Task: estimate the SevenNet-0 (machine-learned potential) result for Sn3Ca4O10 (I4/mmm, #139) (remark: without LO-TO splitting).
Answer: top zone-centre optical mode 755 1/cm

Task: estimate the GGA-PBEsol result for a 2D slab of PbI2.
Answer: m_e* 0.25 mₑ